Calculated properties

At the PBEsol level, Y-doped rutile TiO<sub>2</sub> with 2 Y replacing Ti and 1 O vacancy per 24 formula units (lowest arrangement found, stress-free, space group P1, the ideal rutile cell's axes a ≤ b, single domain at 0 K and fixed strain) (remark: the same calculation in r2SCAN+rVV10 missed its lab check; the rutile cell can't hold a distortion that may lower it; a very soft mode makes the permittivity uncertain along one axis; the cell is polar, so this may be a frozen ferroelectric's response; undoped rutile TiO2 comes out much too soft) shows a smallest principal value of the zero-frequency dielectric tensor of 46.9, a principal static dielectric constant ε<sub>2</sub> (ε<sub>1</sub> ≤ ε<sub>2</sub> ≤ ε<sub>3</sub>) of 93.8 and a maximum principal static relative permittivity of 393.
At the r2SCAN+rVV10 with PBEsol's Born charges and ε∞ level, Al-doped rutile TiO<sub>2</sub> with 2 Al replacing Ti and 1 O vacancy per 16 formula units (lowest arrangement found, (101) film clamped to the lattice of SnO2, space group P1, the ideal rutile cell's axes, single domain at 0 K and fixed strain) (remark: this method missed its lab check; the rutile cell can't hold a distortion that may lower it; for one orientation of the dopants; undoped rutile TiO2 comes out much too soft) shows a smallest principal value of the zero-frequency dielectric tensor of 28.7, a principal static dielectric constant ε<sub>2</sub> (ε<sub>1</sub> ≤ ε<sub>2</sub> ≤ ε<sub>3</sub>) of 81.9 and a maximum principal static relative permittivity of 355.
At the PBEsol level, rutile TiO2 with 4 Ta for Ti and 1 Ti vacancy in 16 formula units (lowest arrangement found, stress-free, space group C2, the ideal rutile cell's axes a ≤ b, single domain at 0 K and fixed strain) (remark: the same calculation in r2SCAN+rVV10 missed its lab check; the rutile cell can't hold a distortion that may lower it; functionals disagree on whether it's polar; the cell is polar, so this may be a frozen ferroelectric's response; undoped rutile TiO2 comes out much too soft) shows a smallest principal value of the zero-frequency dielectric tensor of 156, a principal static dielectric constant ε<sub>2</sub> (ε<sub>1</sub> ≤ ε<sub>2</sub> ≤ ε<sub>3</sub>) of 186 and a maximum principal static relative permittivity of 233.
At the PBEsol level, Ge-doped rutile TiO<sub>2</sub> (1 Ge replacing Ti in 8 formula units) ((110) film clamped to the lattice of IrO2, space group Cm, the ideal rutile cell's axes a ≤ b, single domain at 0 K and fixed strain) (remark: the same calculation in r2SCAN+rVV10 missed its lab check; for one orientation of the dopants; the cell is polar, so this may be a frozen ferroelectric's response; undoped rutile TiO2 comes out much too soft) shows a smallest principal value of the zero-frequency dielectric tensor of 108, a principal static dielectric constant ε<sub>2</sub> (ε<sub>1</sub> ≤ ε<sub>2</sub> ≤ ε<sub>3</sub>) of 109 and a maximum principal static relative permittivity of 148.
At the LDA level, rocksalt MgO with 1 Mg replaced by Be in a supercell of 16 formula units (stress-free, space group R3m, pseudocubic axes a ≤ b ≤ c, single domain at 0 K and fixed strain) (remark: the same calculation in r2SCAN+rVV10 missed its lab check; r2SCAN+rVV10 misses the rise in permittivity seen in real (Be,Mg)O films) shows a smallest principal value of the zero-frequency dielectric tensor of 9.69, a principal static dielectric constant ε<sub>2</sub> (ε<sub>1</sub> ≤ ε<sub>2</sub> ≤ ε<sub>3</sub>) of 9.69 and a maximum principal static relative permittivity of 10.5.
According to r2SCAN+rVV10 with PBEsol's Born charges and ε∞, Ge-doped rutile TiO<sub>2</sub> (1 Ge replacing Ti in 8 formula units) (stress-free, space group C2/m, the ideal rutile cell's axes a ≤ b, single domain at 0 K and fixed strain) (remark: this method missed its lab check; undoped rutile TiO2 comes out much too soft) has a smallest principal value of the zero-frequency dielectric tensor of 117, a principal static dielectric constant ε<sub>2</sub> (ε<sub>1</sub> ≤ ε<sub>2</sub> ≤ ε<sub>3</sub>) of 138 and a maximum principal static relative permittivity of 154.
At the LDA level, anatase TiO<sub>2</sub>:Dy (2 Dy replacing Ti, 1 O vacancy, 12-formula-unit cell) (lowest arrangement found, stress-free, space group P1, the ideal anatase cell's axes a ≤ b, single domain at 0 K and fixed strain) (remark: the same calculation in r2SCAN+rVV10 missed its lab check; the anatase cell is partly reconstructed) shows a smallest principal value of the zero-frequency dielectric tensor of 22.4, a principal static dielectric constant ε<sub>2</sub> (ε<sub>1</sub> ≤ ε<sub>2</sub> ≤ ε<sub>3</sub>) of 24.4 and a maximum principal static relative permittivity of 31.9.
According to PBEsol, a (111) SrTiO<sub>3</sub>/SrZrO<sub>3</sub> perovskite SL (3 and 1 cation planes in turn, stress-free, space group P-1, pseudocubic axes a ≤ b ≤ c, single domain at 0 K and fixed strain) (remark: the same calculation in r2SCAN+rVV10 missed its lab check; omits the quantum motion that keeps real SrTiO3 non-polar) has a smallest principal value of the zero-frequency dielectric tensor of 169, a principal static dielectric constant ε<sub>2</sub> (ε<sub>1</sub> ≤ ε<sub>2</sub> ≤ ε<sub>3</sub>) of 417 and a maximum principal static relative permittivity of 1610.
According to r2SCAN+rVV10 with PBEsol's Born charges and ε∞, RP-phase Sr<sub>3</sub>Ti<sub>2</sub>O<sub>7</sub> co-doped with 1 La and 1 Na at the Sr site per 2 f.u. (lowest arrangement found, stress-free, space group P1, the ideal Ruddlesden-Popper cell's axes a ≤ b, single domain at 0 K and fixed strain) (remark: this method missed its lab check; the cell is polar, so this may be a frozen ferroelectric's response) has a smallest principal value of the zero-frequency dielectric tensor of 21.5, a principal static dielectric constant ε<sub>2</sub> (ε<sub>1</sub> ≤ ε<sub>2</sub> ≤ ε<sub>3</sub>) of 99.6 and a maximum principal static relative permittivity of 130.
According to r2SCAN+rVV10 with PBEsol's Born charges and ε∞, perovskite BaTiO3 with 1 Ba vacancy and 1 O vacancy in 8 formula units (lowest arrangement found, stress-free, space group Cm, pseudocubic axes a ≤ b ≤ c, single domain at 0 K and fixed strain) (remark: this method missed its lab check; the cell is polar, so this may be a frozen ferroelectric's response) has a smallest principal value of the zero-frequency dielectric tensor of 20.5, a principal static dielectric constant ε<sub>2</sub> (ε<sub>1</sub> ≤ ε<sub>2</sub> ≤ ε<sub>3</sub>) of 65.9 and a maximum principal static relative permittivity of 88.7.
According to LDA, Al-doped rutile TiO<sub>2</sub> with 2 Al replacing Ti and 1 O vacancy per 16 formula units (lowest arrangement found, (110) film strained 50% of the way to the lattice of IrO2, space group Cm, the ideal rutile cell's axes a ≤ b, single domain at 0 K and fixed strain) (remark: the same calculation in r2SCAN+rVV10 missed its lab check; the rutile cell can't hold a distortion that may lower it; for one orientation of the dopants; the cell is polar, so this may be a frozen ferroelectric's response; undoped rutile TiO2 comes out much too soft) has a smallest principal value of the zero-frequency dielectric tensor of 65.3, a principal static dielectric constant ε<sub>2</sub> (ε<sub>1</sub> ≤ ε<sub>2</sub> ≤ ε<sub>3</sub>) of 76.5 and a maximum principal static relative permittivity of 101.
At the LDA level, SrTiO<sub>3</sub> crystallized in a perovskite lattice ((110) film at +1% biaxial strain, space group Cc, pseudocubic axes a ≤ b, single domain at 0 K and fixed strain) (remark: the same calculation in r2SCAN+rVV10 missed its lab check; the cell is polar, so this may be a frozen ferroelectric's response; omits the quantum motion that keeps real SrTiO3 non-polar) shows a smallest principal value of the zero-frequency dielectric tensor of 317, a principal static dielectric constant ε<sub>2</sub> (ε<sub>1</sub> ≤ ε<sub>2</sub> ≤ ε<sub>3</sub>) of 430 and a maximum principal static relative permittivity of 790.
According to r2SCAN+rVV10 with PBEsol's Born charges and ε∞, Al-doped rutile TiO<sub>2</sub> with 2 Al replacing Ti and 1 O vacancy per 16 formula units (lowest arrangement found, (110) film strained 50% of the way to the lattice of MoO2, space group Cm, the ideal rutile cell's axes a ≤ b, single domain at 0 K and fixed strain) (remark: this method missed its lab check; the rutile cell can't hold a distortion that may lower it; for one orientation of the dopants; the cell is polar, so this may be a frozen ferroelectric's response; undoped rutile TiO2 comes out much too soft) has a smallest principal value of the zero-frequency dielectric tensor of 60.3, a principal static dielectric constant ε<sub>2</sub> (ε<sub>1</sub> ≤ ε<sub>2</sub> ≤ ε<sub>3</sub>) of 145 and a maximum principal static relative permittivity of 178.
According to PBEsol, anatase TiO<sub>2</sub>:Y (2 Y replacing Ti, 1 O vacancy, 8-formula-unit cell) (lowest arrangement found, stress-free, space group P1, the ideal anatase cell's axes a ≤ b, single domain at 0 K and fixed strain) (remark: the same calculation in r2SCAN+rVV10 missed its lab check; the anatase cell is probably only metastable; the anatase cell is partly reconstructed) has a smallest principal value of the zero-frequency dielectric tensor of 16.9, a principal static dielectric constant ε<sub>2</sub> (ε<sub>1</sub> ≤ ε<sub>2</sub> ≤ ε<sub>3</sub>) of 20.8 and a maximum principal static relative permittivity of 27.1.
At the LDA level, Zr-doped rutile TiO<sub>2</sub> (1 Zr replacing Ti in 8 formula units) ((110) film clamped to the lattice of SnO2, space group Cm, the ideal rutile cell's axes a ≤ b, single domain at 0 K and fixed strain) (remark: the same calculation in r2SCAN+rVV10 missed its lab check; functionals give different space groups; for one orientation of the dopants; the cell is polar, so this may be a frozen ferroelectric's response; undoped rutile TiO2 comes out much too soft) shows a smallest principal value of the zero-frequency dielectric tensor of 69.9, a principal static dielectric constant ε<sub>2</sub> (ε<sub>1</sub> ≤ ε<sub>2</sub> ≤ ε<sub>3</sub>) of 95.5 and a maximum principal static relative permittivity of 210.
According to PBEsol, Ruddlesden-Popper Sr<sub>3</sub>Ti<sub>2</sub>O<sub>7</sub> with Sr-site Pb substitution (x = 2/2 per formula unit) (lowest arrangement found, stress-free, space group P-1, the ideal Ruddlesden-Popper cell's axes a ≤ b, single domain at 0 K and fixed strain) (remark: the same calculation in r2SCAN+rVV10 missed its lab check) has a smallest principal value of the zero-frequency dielectric tensor of 58.1, a principal static dielectric constant ε<sub>2</sub> (ε<sub>1</sub> ≤ ε<sub>2</sub> ≤ ε<sub>3</sub>) of 63.4 and a maximum principal static relative permittivity of 196.